Ca2Zn3Al (Cm), (010) surface, 4.5 Å film
functional: HSE06
electronic density of states near the Fermi level (within about 0.2 eV): 0.504 states/eV per atom

La3Bi2S (P-3m1)
functional: r2SCAN+SOC
electronic density of states near the Fermi level (within about 0.2 eV): 0.398 states/eV per atom

ordered ZrZnGa0.5Al0.5, (11-20) slab, about 8 Å thick, with magnesium in place of the outermost aluminum
functional: MS0
electronic density of states near the Fermi level (within about 0.2 eV): 0.613 states/eV per atom

WTaS2Se2 (#8)
functional: LDA
electronic density of states near the Fermi level (within about 0.2 eV): 0.480 states/eV per atom

Ga2ZnPdSc4, (11-20) slab, approx. thickness: 9 Å, orientation: {110} (parent cubic basis), substitution: Sn for outermost Ga
functional: vdW-DF3-opt1
electronic density of states near the Fermi level (within about 0.2 eV): 0.770 states/eV per atom

Al5Rh6Ti (#65), (010)-oriented surface, 12.6 Å thick layer
functional: HSE06
electronic density of states near the Fermi level (within about 0.2 eV): 0.292 states/eV per atom

Al5Zn2Ba (#71), (100)-oriented surface, 10.6 Å thick layer
functional: GAM
electronic density of states near the Fermi level (within about 0.2 eV): 0.297 states/eV per atom

TiTl2LiCl6 (#148), (10-10)-oriented surface, 8.0 Å thick layer
functional: PBEsol
electronic density of states near the Fermi level (within about 0.2 eV): 0.556 states/eV per atom
spin polarization near the Fermi level: 99.97 %
largest local spin magnetic moment μ_spin: 1.028 μB

Al2HfSc4 (#166), (10-11)-oriented surface, 12.3 Å thick layer
functional: r2SCAN
electronic density of states near the Fermi level (within about 0.2 eV): 1.034 states/eV per atom

Sn4Pd2Ir, (10-11) slab, film thickness ~11 Å, plane indexed on the ordered lattice, Pb replacing the outermost Sn atoms
functional: PBEsol
electronic density of states near the Fermi level (within about 0.2 eV): 0.486 states/eV per atom

Sn2V (#140), (101)-oriented surface, 8.3 Å thick layer
functional: HSE06
electronic density of states near the Fermi level (within about 0.2 eV): 0.445 states/eV per atom

Sn2In2Ag (#107), (110)-oriented surface, 11.5 Å thick layer
functional: vdW-DF3-opt2
electronic density of states near the Fermi level (within about 0.2 eV): 0.452 states/eV per atom